Ca2RuIrO6 (C2/m); vdW-DF-cx (remark: doubtful); energy of formation: -2.03 eV per atom
CdAlInS2Te2 (C2); PBEsol+D3(BJ); hole mass (harmonic mean over directions): 0.269 m_e
Al3 B1 N4 (R3m, rhombohedral); DFT-r2SCAN; volume: 9.3 Å³ per atom
C6H14N4O4Te2 (P-1, triclinic); DFT-PBEsol; theoretical smallest direct gap: 1.640 eV
Al8 Au1 (I4/mmm, tetragonal), +1.5% (100) biaxial strain; LAK; density of states within about 0.2 eV of the Fermi level: 0.306 states/eV per atom
CsInMo2O8 (P-3m1), +2.4% uniaxial strain along [11-20]; DFT-r2SCAN (remark: doubtful); mean electron mass: 2.62 electron masses
Cs1 F6 K1 Te1 (P312, trigonal), strained +2.4% in shear between [0001] and [11-20]; PET-OMat-S+D3(BJ) (machine-learned potential); energy relative to the unstrained cell: 0.243 meV/atom; shear stress: 0.155 GPa
Mg2 Pt3 Sc2 (R-3m, rhombohedral); PET-OMAD-S (machine-learned potential); shear modulus (Hill average): 42.28 GPa; Young's modulus (Hill average): 111.5 GPa; elastic constant C11: 171.3 GPa; elastic constant C12: 86.78 GPa; elastic constant C13: 65.42 GPa; elastic constant C33: 149.2 GPa
SnGeSeTe (Pmmm); PET-MAD-S 1.6 (machine-learned potential); shear modulus (Hill average): 28.30 GPa; Young's modulus (Hill average): 70.71 GPa; Poisson's ratio (Hill average): 0.249; longitudinal speed of sound in a polycrystal: 3.751 km/s; transverse speed of sound in a polycrystal: 2.167 km/s; elastic Debye temperature: 237.5 K
Ga1 Pt1 Zr4 (I422, tetragonal); rSCAN; density of states within about 0.2 eV of the Fermi level: 0.982 states/eV per atom
C2 P1 Se1 Zr4 (P-6m2, hexagonal); DFT-HSE06; density of states within about 0.2 eV of the Fermi level: 0.313 states/eV per atom; shear modulus (Hill average): 125.7 GPa; Young's modulus (Hill average): 304.2 GPa; elastic constant C11: 313.7 GPa; elastic constant C12: 89.85 GPa; elastic constant C13: 105.0 GPa
NiIn2O4 spinel, magnetic ordering: ferromagnetic; DFT-PBEsol; net moment: 0.29 μB per atom
Mo3 Pd2 (I4/mmm, tetragonal); PBEsol+SOC; density of states within about 0.2 eV of the Fermi level: 0.919 states/eV per atom
Pd3Pb4 (C2/m); SevenNet-0 (machine-learned potential); volume: 24.0 Å³ per atom
TiCuB (R-3m); DFT-r2SCAN; theoretical band gap: 0.00 eV
Fr4 Mg1 P2 (R-3m, rhombohedral); r2SCAN+SOC; volume: 48.2 Å³ per atom
Ba2 O6 Ru1 Ti1 (P4/mmm, tetragonal), P4/mmm configuration, 33% heteroatomic pairs; GAM; density of states within about 0.4 eV of the Fermi level: 0.389 states/eV per atom
B1 Ga2 N3 (Imm2, orthorhombic), P = 10 GPa; evGW@r2SCAN; theoretical band gap: 4.43 eV
Al1 B4 N5 (I-4, tetragonal); GFN1-xTB (tight binding); shear modulus (Hill average): 217.5 GPa; Young's modulus (Hill average): 524.9 GPa; elastic constant C11: 555.4 GPa; elastic constant C12: 147.1 GPa; elastic constant C13: 186.5 GPa
V3PbC (Cmcm), at 4 GPa; DFT-PBEsol; density of states within about 0.2 eV of the Fermi level: 0.720 states/eV per atom
Ba1 Bi1 Cu1 S3 (P21/m, monoclinic), +0.75% axial strain in the [010] direction; DFT-PBEsol; volume: 24.5 Å³ per atom
Ag5 Ni1 (Cmmm, orthorhombic); DFT-r2SCAN; volume: 16.1 Å³ per atom
Ge2 S1 Se2 Sn1 (P-3m1, trigonal); AM05; volume: 22.8 Å³ per atom
Ac1 Cs1 Se2 (P63/mmc, hexagonal); DFT-HSE06; energy of formation: -2.02 eV per atom
C12H9NOS2 (P21/c, monoclinic), P = 2 GPa; HSE06+D3(BJ) (remark: without LO-TO splitting); top optical phonon: 3323 cm⁻¹
Al7 Mg1 Sr2 (P-4m2, tetragonal); OFR2; volume: 22.5 Å³ per atom
Mg2 Pb5 S5 Se2 (Cm, monoclinic); PET-OMat-S (machine-learned potential); shear modulus (Hill average): 25.97 GPa; Young's modulus (Hill average): 65.68 GPa; Poisson's ratio (Hill average): 0.265; longitudinal speed of sound in a polycrystal: 3.510 km/s; transverse speed of sound in a polycrystal: 1.986 km/s; elastic Debye temperature: 224.1 K
H12 Ni1 Ta2 (P-1, triclinic); MS-PBEl; theoretical band gap: 0.00 eV
Mo1 Nb1 S6 W1 (P3m1, trigonal), -3% axial strain in the [11-20] direction; DFT-r2SCAN; theoretical band gap: 0.00 eV
O2 Pu2 Te1 (P-3m1, trigonal); TASK; net moment: 2.00 μB per atom
anti-Ruddlesden–Popper Ca4As2O, +0.75% (100) biaxial strain; vdW-DF-cx; theoretical band gap: 1.29 eV
Fe1 Nb3 Ru2 Ti6 (Cmmm, orthorhombic), uniaxially strained by -4.5% along [100], zero transverse strain; HISS; density of states within about 0.4 eV of the Fermi level: 0.513 states/eV per atom